rev-vdW-DF2 run on hydroxylated α-cristobalite SiO₂(101) (single silanols, 4.9 OH/nm²), band of the O-H stretch of hydrogen-bonded OH bonded to Si (one mode per cell) at the reacting site after the step Hf-O-H* + Hf(NMe2)4 → Hf-O-Hf(NMe2)3* + HNMe2 (earlier: HfCl4 binds at O-H and loses Cl as HCl, then H2O replaces the grafted group's Cl with OH, releasing HCl (three times)), supercell cross-section 1.6 nm² (remark: the product may have lower forms) finished: mean length of the stretching bonds = 1.085 Å